First-principles data

K$_2$Li$_4$SbP in Pmm2 by r²SCAN → density-of-states mass of conduction electrons 0.33 m_e, N$_C$ (300 K) 4.8e+18 cm^-3, energy separation to the next conduction band 0.52 eV, hole eff. mass 0.50 m_e, density-of-states mass m$_d$* for holes 1.2 m_e, effective valence band density of states (300 K) 3.1e+19 cm^-3
Ca-Mg-Al compound Ca$_6$MgAl$_2$ in Immm by r²SCAN → elastic stiffness C44 12.4 GPa, elastic stiffness C55 16.3 GPa, elastic stiffness C66 19.4 GPa
ZnNiTe$_3$O$_8$ in C2 by HSE06 → calculated E$_g$^dir 4.50 eV, calculated electronic band gap E$_g$ with SOC included 4.47 eV
potassium thallium chloride KTl$_4$Cl$_5$ in Immm by r2SCAN+rVV10 → ΔE$_{hull}$ 31 meV/atom, cohesion energy 3.09 eV atom⁻¹, volumetric mass density 5.40 g/cm³, SOC-corrected formation energy -1.328 eV atom⁻¹
sodium uranium vanadium oxide NaUVO$_6$ in P2$_1$/c by r²SCAN → shortest V–O bond length 1.60 Å, shortest U–O bond length 1.80 Å, shortest Na–O bond length 2.39 Å
rubidium cadmium fluoride Rb$_4$CdF$_6$ in R$\bar{3}$c by HSE06 → calculated E$_g$ 6.69 eV
Ba-Pd-Zn compound BaPdZn$_3$ in Pm$\bar{3}$m by r²SCAN → ΔE$_f$ -0.35 eV atom⁻¹
sodium vanadium chloride Na$_5$VCl$_8$ in Cmmm by r2SCAN+U+rVV10 → magnetic moment 0.14 μ_B/atom
ZrTaAlC in P-6m2 by r²SCAN → PDOS(E$_F$) of zirconium 4d orbitals per eV per atom of Zr 0.84, PDOS(E$_F$) of tantalum 5d orbitals per eV per atom of Ta 0.41, PDOS(E$_F$) of aluminum 3p orbitals per eV per atom of Al 0.18, PDOS(E$_F$) of carbon 2p orbitals per eV per atom of C 0.058
ScCu4Ag in F-43m by r²SCAN → L* value 81, a* value 2, CIELAB b* (+ yellow, − blue) 6, C* (CIELAB color) 6
NH$_4$VO$_2$(SO$_4$)·3H$_2$O in P2$_1$ by r2SCAN+rVV10 → elastic stiffness C11 149 GPa, elastic stiffness C12 16.0 GPa, elastic stiffness C13 27.1 GPa, elastic stiffness C22 51.7 GPa, elastic stiffness C23 16.5 GPa, elastic stiffness C33 55.9 GPa
strontium platinum copper germanide Sr$_2$PtCu$_3$Ge$_4$ in P$\bar{4}$m2 by r²SCAN → L* value 82, a* value -2, CIELAB b* (+ yellow, − blue) 26, C* (CIELAB color) 26
AgCuHgSnS4 in I-4 by r²SCAN → bulk modulus divided by modulus of rigidity 3.40, longitudinal wave velocity 3.99 km/s, v$_t$ 1.83 km/s, mean sound velocity v$_m$ 2.06 km/s, θ$_D$ 216 K, minimum lattice thermal conductivity 0.53 W/(m K)
Zr-V-Al compound ZrVAl$_6$ in P4/mmm by r²SCAN → mean Zr Bader volume 16.2 Å^3, mean V Bader volume 15.0 Å^3, mean Al Bader volume 16.1 Å^3
V-Rh-Au compound V$_3$RhAu in I4mm by r²SCAN → PDOS(E$_F$) of vanadium 3d orbitals per eV per atom of V 0.94, PDOS(E$_F$) of rhodium 4d orbitals per eV per atom of Rh 0.52, PDOS(E$_F$) of gold 5d orbitals per eV per atom of Au 0.14
Pb$_2$ZnO$_2$Br$_2$ in C2/m by r2SCAN+rVV10 → cell volume per atom 21.2 Å³ per atom
iron scandium neptunium oxide FeSc$_2$NpO$_8$ in Cmmm, 237Np Mössbauer spectrum by r²SCAN → isomer shift at Np nuclei (NpAl$_2$ standard) -82 mm/s
Ca$_2$SiS$_4$ in Ama2 by r2SCAN shifted to the HSE06 gap → index of refraction along a at a wavelength of 589 nm 2.25, RI at 589 nm (along b) 2.23, refractive index along the c axis at 589 nm 2.27
lanthanum yttrium scandium telluride La$_3$Y$_2$ScTe$_6$ in C2/m by r2SCAN+rVV10 → elastic stiffness C46 -14.7 GPa
Sr-Pd-Ag compound SrPd$_3$Ag$_9$ in C2/m by r²SCAN → reflectance at a wavelength of 450 nm 49 %, reflectance at a wavelength of 550 nm 56 %, reflectance at a wavelength of 633 nm 64 %, reflectance at a wavelength of 650 nm 66 %
Ca-Y-Zn compound CaYZn$_2$ in Fm$\bar{3}$m by r²SCAN → PDOS(E$_F$) of calcium 3d orbitals per eV per atom of Ca 0.44, PDOS(E$_F$) of yttrium 4d orbitals per eV per atom of Y 1.00, PDOS(E$_F$) of zinc 3d orbitals per eV per atom of Zn 0.009
Ba2PtAg3Sn4 in P-4m2 by r²SCAN → ratio of absorption cross-section to particle volume for a small sphere suspended in water at wavelengths of 400 to 700 nm 25 μm²/μm³, ratio of absorption cross-section to particle volume for a small sphere suspended in water at wavelengths of 700 to 1350 nm 6.3 μm²/μm³
CaLa5 in P-62m by r²SCAN → magnetic moment 0.00 μ_B/atom
Ca-Ir-In-Ga compound Ca$_2$Ir$_2$In$_3$Ga in Cm by r²SCAN → DOS(E$_F$) 0.50 per eV per atom
lithium dysprosium antimonide Li$_3$DySb$_2$ in P$\bar{3}$m1 by HSE06 (remark: 4f levels left out) → calculated E$_g$ 0.12 eV
TaO(AsO$_4$) in P4/n by r²SCAN → shortest As–O bond length 1.68 Å, shortest Ta–O bond length 1.83 Å
magnesium nickel germanide Mg$_5$Ni$_6$Ge in Immm by r²SCAN → position of the reflectivity dip 410 nm, reflectance R(λ$_{dip}$) 41 %
Ca5PdPt2 in I4/mcm by r²SCAN → ratio of absorption cross-section to particle volume for a small sphere suspended in water at wavelengths of 400 to 700 nm 29 μm²/μm³, ratio of absorption cross-section to particle volume for a small sphere suspended in water at wavelengths of 700 to 1350 nm 7.9 μm²/μm³
Co6Ni5Ir in Cmmm by r²SCAN → PDOS(E$_F$) of cobalt 3d orbitals per eV per atom of Co 0.83, PDOS(E$_F$) of nickel 3d orbitals per eV per atom of Ni 0.56, PDOS(E$_F$) of iridium 5d orbitals per eV per atom of Ir 0.51
AgVWO6 in P-31c by r²SCAN → O 2p orbital occupancy per atom 4.8, occupied O 2p band center relative to the valence band maximum -4.03 eV
scandium rhodium antimonide ScRhSb$_2$ in P$\bar{3}$m1 by r²SCAN → ratio of absorption cross-section to particle volume for a small sphere suspended in water at wavelengths of 400 to 700 nm 14 μm²/μm³, ratio of absorption cross-section to particle volume for a small sphere suspended in water at wavelengths of 700 to 1350 nm 5.5 μm²/μm³
Zr-Ni compound Zr$_5$Ni in Cm by r²SCAN → cell volume per atom 21.1 Å³ per atom